- Al3Cu12Si4 [No. 220]: DFT (r2SCAN) incompressibility 146 GPa
- ZnCu3Te4 [No. 121]: r²SCAN+rVV10 incompressibility 62 GPa
- K2TaNbO6 [R3m]: DFT (r2SCAN) incompressibility 146 GPa
- B19 WIr [Pmma]: DFT (r2SCAN) incompressibility 359 GPa
- Ni5Co5TiZr4Sc5As10 [No. 160]: DFT (r2SCAN) incompressibility 145 GPa
- GaSbTe [No. 62]: DFT (r2SCAN) incompressibility 16 GPa
- Bi4CuRh4SnIr3Te3Se8 [R3]: r²SCAN+rVV10 incompressibility 116 GPa
- Mg7Si2B10 [No. 31]: DFT (r2SCAN) incompressibility 119 GPa